First-principles data

Crystal  Symmetry  Case  Method  Remark  Effective mass of electrons [m_e]
SnB2Te4  I422  -  PBEsol  doubtful  0.34
SnZrO3  Amm2  -0.5% biaxial strain in the (010) plane  GLLB-SC  -  0.40
TlPbGeO3F  P-6m2  -  PBEsol  doubtful  0.82
YBiC₃N₆  No. 8  -  vdW-DF-C09  doubtful  0.80
W₃S₂Se₂Te₂  No. 156  at 1 GPa  r²SCAN+D3(BJ)  -  0.59
Zr₂PtS₂Se₄  No. 156  -  r²SCAN+rVV10  -  0.58
K2AgAuSe2  C2/m  on the lattice of K2AgAuS2  r²SCAN+D3(BJ)  -  0.37
Na₂TlPO₄  No. 121  -  BLYP  -  0.68
ordered CdMo₀.₅W₀.₅O₄  No. 82  -  r2SCAN  -  0.93
Cs2InBiBr6  Fm-3m  +2% biaxial strain in the (001) plane  r2SCAN  -  0.20
Cs₂SnBr₄I₂  No. 139  -  r2SCAN  -  0.36
TlAuCdS₂  No. 13  -  PBEsol  -  0.34
ordered LiNbSe₁.₅S₀.₅  No. 156  -  r2SCAN  -  0.56
F  No. 166  at 6 GPa  r²SCAN+D4  -  1.27
Li2GeF6  P321  -  HISS  -  0.79
AlScGe₂O₇  No. 5  -  r2SCAN  -  0.44
Rb₂AgCoCl₆  No. 164  -  WC  -  1.78
C₈H₂₂N₂O₂₀  No. 2  -  rev-vdW-DF2  doubtful  6.71
ordered Sn₀.₂₅Ge₀.₇₅Se₀.₇₅Te₀.₂₅  No. 38  -  vdW-DF-C09  -  0.24
C6H16O14  P-1  -0.5% biaxial strain in the (001) plane  r²SCAN+D3(BJ)  -  0.67
CsPbBr₃  No. 127  +2.4% biaxial strain in the (001) plane, other dimensions held  HSE06  -  0.24
C₆H₄ClN₃  No. 2  at 1 GPa  PBEsol+D3(BJ)  doubtful  3.54
TiZrO4  C2/m  -3% uniaxial strain along [001]  r2SCAN  doubtful  2.02
WMo₂Se₄Te₂  No. 156  +3.6% uniaxial strain along [11-20]  HSE06+D3  -  0.55